Simulation summary

- α-quartz SiO2(10-10) with 7.6 vicinal silanols per nm², band of the Si-O stretch of OH bonded to Si (mixed with the motion of the slab's own bonds; the lower in wavenumber of 2 such; 5 modes per cell), 1.3 nm² cell: rev-vdW-DF2 (remark: such values missed their lab check in r2SCAN+rVV10) intensity-weighted band centre (harmonic) 869 cm-1
- Si(001)-(2×1) slab with the remaining surface sites passivated by hydrogen, band of the antisymmetric As-H stretch of AsH2 bonded to Ge (one mode per cell) at the reacting site after the step AsH3(g) → AsH2* + H* (at the two atoms of one dimer (bare Ge and bare Ge)), lateral cell size 2.4 nm²: PBEsol (remark: the product may have lower forms) ω_harm 2100 cm-1